Calculated properties

UAgSr2S5 (Cmc21, orthorhombic) / r2SCAN+rVV10 / occupied S 3p band centre relative to the VBM -2.50 eV
RuFeMg2O6 (R3, rhombohedral) / r2SCAN+U shifted to the HSE06 gap / long-wavelength refractive index 2.45 / optical permittivity ε_opt 6.01 / optical constant n at 589 nm 2.70 / static electronic birefringence 0.013 / Δn at 589 nm 0.002 / energy at which direct absorption first reaches 1 per micrometre 2.76 eV